| formula | symmetry | case | method | remark | result |
|---|---|---|---|---|---|
| La2NiGa | P4/mmm, #123 | - | r²SCAN | doubtful: two programs disagree under PBEsol | free-carrier plasma energy in the c direction 3.817 eV; ρλ along the c-axis 16.38 10⁻¹⁶ Ω m² |
| BaHfIrAl | F-43m | - | r²SCAN | - | calculated lowest direct bandgap 0.908 eV |
| rhombohedral Sb | - | (11-20) in-plane biaxial strain of +0.5% | r²SCAN | doubtful: the k-mesh, or the interpolation on it, may be too coarse | density of states N(E) averaged over approximately EF ± 0.2 eV 0.052 states/eV per atom |
| Mo4AlSnC2 | P-6m2, #187 | - | r²SCAN | - | E_form -0.1 eV per atom |
| BaPtO3 | P6_3mc, #186 | - | GGA-PBEsol | - | E_form -1.6 eV per atom |
| Mn4Pd3Pt | P4/mmm | - | AM05 | not the ground state; doubtful: it includes the strain energy of another functional's geometry | E_form -0.1 eV per atom |
| RuNiCu | P3m1, #156 | - | HSE06 | - | calculated bandgap energy 0.0 eV |
| AuAlSnS4 | I-4, #82 | same cell size and shape as AgAlSnS4 | HSE06 | - | min. optical phonon freq. at Γ (imag. as negative) 15.65 1/cm |
| Rb2GeF4Br2 | I4/mmm, #139 | (100) biaxial strain, ε∥ = +2.25%, ε⊥ = 0 | r2SCAN+rVV10 | - | ΔE vs. the undeformed cell 3.257 meV per atom; average in-plane normal stress (+ tensile, − compressive) 0.895 GPa |
| Ca2Li2SeTeF2 | P4mm, #99 | - | SevenNet-0 (machine-learned potential) | - | V/N 19 A^3/atom |
| SrLaSbS | R3m | - | r2SCAN+SOC | - | harmonic mean of the directional hole effective masses 0.445 m_e |
| Co2PdSi2 | P4/mbm, #127 | - | SevenNet-0 (machine-learned potential) | without LO-TO splitting | ω_max(Γ) 383 1/cm |
| LuPtP | P-6m2, #187 | - | r²SCAN | - | E_form -1.4 eV per atom |
| RbO2Cl | Cmcm | on the lattice of CsO2Cl | r²SCAN | without LO-TO splitting | ω_max(Γ) 819 1/cm |
| Sr2SiO4 | Fddd | - | PBE0+SOC | - | min. optical phonon freq. at Γ (imag. as negative) 70.55 1/cm |
| MgCd3S4 | P-43m, #215 | (001) in-plane biaxial strain of -0.8% | HSE06 | without LO-TO splitting | ω_max(Γ) 332 1/cm |
| Sr4NiPtCu2P4 | Imm2, #44 | - | GGA-PBEsol | doubtful | density of states N(E) averaged over approximately EF ± 0.4 eV 0.329 states/eV per atom |
| La2Al2Se | R-3m | - | PET-MAD-S 1.6 (machine-learned potential) | - | c44 39.42 GPa; νH 0.266; vL (polycrystal) 4.602 km/s; transverse elastic wave velocity in the polycrystal 2.599 km/s; Debye temperature from elastic constants 286.5 K |
| Hf2ZrVN4 | Pmmm, #47 | - | MACE-MPA-0 (machine-learned potential) | without LO-TO splitting | ω_max(Γ) 504 1/cm |
| CsRb2InBr3Cl | Pm | +1.6% biaxial strain in the (001) plane, other dimensions held | GGA-PBEsol | - | ΔE vs. the undeformed cell 1.872 meV per atom; average in-plane normal stress (+ tensile, − compressive) 0.460 GPa |
| YCoAl2 | Cmcm, #63 | - | LDA (VWN) | - | density of states N(E) averaged over approximately EF ± 0.2 eV 0.777 states/eV per atom |
| K3Li2I5 | Imm2, #44 | - | GGA-PBEsol | without LO-TO splitting | ω_max(Γ) 338 1/cm |
| InGa5As6 | P3m1, #156 | - | r²SCAN | - | min. optical phonon freq. at Γ (imag. as negative) 35.51 1/cm |
| Co2RhNi3Mg6 | Immm, #71 | (001) in-plane biaxial strain of +1% | PET-MAD-S 1.6 (machine-learned potential) | - | ΔE vs. the undeformed cell 1.794 meV per atom; average in-plane normal stress (+ tensile, − compressive) 2.051 GPa |
| B2PN | I-42d | - | r²SCAN | - | V/N 9 A^3/atom |
| Ti6CN5 | P-3m1 | - | HSE06 | - | min. optical phonon freq. at Γ (imag. as negative) 131.5 1/cm |
| MgHg2Zn3Te6 | P3m1, #156 | uniaxially strained by -1.2% along [0001] | r²SCAN | - | ΔE vs. the undeformed cell 1.010 meV per atom; tension-positive uniaxial stress -0.852 GPa |
| Hf2WPd | P4/mmm | +1.5% uniaxial strain along [110] | HSE06 | - | V/N 18 A^3/atom |
| PdTeBr2 | P2_1/m, #11 | - | GGA-PBEsol | - | calculated bandgap energy 0.2 eV |
| ZrHfZn | I4mm, #107 | same cell size and shape as ZrTiZn | HSE06 | - | calculated bandgap energy 0.0 eV |
| Eu2Mg2SiGe | Pmc2_1, #26 | - | MACE-MPA-0 (machine-learned potential) | - | E_form -0.5 eV per atom |
| Sr2ScAlO6 | Fm-3m, #225 | - | LDA | - | V/N 12 A^3/atom |